Computed values

With r2SCAN+rVV10, we obtain for a V_{Al}^0 center in AlPd4Ti3 [Pmma] (32-atom cell, from the pure elements) (remark: doubtful: it includes the strain energy of another functional's geometry) a defect formation energy of 2.25 eV.